formula & case & functional & remark & static dielectric constant in the c-plane, strain-clamped & c-axis static dielectric constant, strain-clamped \\
\hline
wurtzite Al0.67Sc0.33N with B on 16.7% of the cation sites & stress-free, one quasi-random Al24Sc16B8N48 cell & r²SCAN+rVV10 & - & 11.19 & 16.51 \\
wurtzite GaN doped with 16.7% Y on the cation sites & (0001) film at -3% biaxial strain, one quasi-random Ga40Y8N48 cell & LDA & not checked against measurements & 10.49 & 11.93 \\
wurtzite Al0.67Sc0.33N with Mg on 8.33% of the cation sites and O on 8.33% of the anion sites & stress-free, one quasi-random Al28Sc16Mg4N44O4 cell & r²SCAN+rVV10 & - & 9.28 & 14.20 \\
Sn-doped wurtzite ZnO with Sn on 4.17% of cation sites and charge-compensating vacancies on 4.17% of cation sites & stress-free, one quasi-random Zn44Sn2O48 cell & PBEsol & not checked against measurements; the gap is narrow, which makes responses unsure & 10.42 & 14.13 \\
wurtzite GaN with Mg on 4.17% of the cation sites and Sn on 4.17% of the cation sites & stress-free, one quasi-random Ga44Mg2Sn2N48 cell & r²SCAN+rVV10 & not checked against measurements & 9.67 & 10.74 \\
wurtzite GaN doped with 50% Sc on the cation sites & (0001) film at +3% biaxial strain, one quasi-random Ga24Sc24N48 cell & LDA & not checked against measurements & 12.40 & 25.98 \\
wurtzite AlN doped with 16.7% Sc on the cation sites & (0001) film at -2% biaxial strain, one quasi-random Al40Sc8N48 cell & r2SCAN & not checked against measurements & 8.41 & 10.21 \\
wurtzite Ga0.75Sc0.25N with charge-compensating vacancies on 4.17% of cation sites and 4.17% of N sites & stress-free, one quasi-random Ga34Sc12N46 cell & PBEsol & not checked against measurements & 12.19 & 14.14 \\
Li-Hf co-doped wurtzite AlN with 2.08% Li and 4.17% Hf on the cation sites & stress-free, one quasi-random Al45Hf2LiN48 cell & r2SCAN & - & 8.08 & 9.85 \\
wurtzite AlN doped with 8.33% Y on the cation sites & (0001) film at -2% biaxial strain, one quasi-random Al44Y4N48 cell & r2SCAN & not checked against measurements & 8.22 & 9.83 \\
wurtzite ZnO doped with 50% Be on the cation sites & stress-free, one quasi-random Zn24Be24O48 cell & r2SCAN & not checked against measurements & 9.49 & 9.60 \\
Li-In co-doped wurtzite ZnO with 25% Li and 25% In on the cation sites & stress-free, one quasi-random Zn24Li12In12O48 cell & r²SCAN+rVV10 & not checked against measurements & 10.40 & 13.48 \\